Computed values

Crystal & Symmetry & Theory & Result \\
\hline
Rh$_{3}$Se$_{8}$ & R-3, rhombohedral & r2SCAN meta-GGA & principal plasma energy ratio ħω_p,mid/ħω_p,max 1; solar absorptance of a flat surface 56 %; visible light transmission (VLT) at 200 nm film thickness 0.00 %; plasmonic quality factor −ε$_{1}$/ε$_{2}$ at 555 nm 0.00; reflectance R at λ = 555 nm 48 %; absolute reflectance anisotropy between polarizations at 555 nm 12 points \\
TlRbSiS$_{3}$ & C2/m, monoclinic & HSE06 hybrid DFT & calculated VBM–CBM gap 3.1 eV \\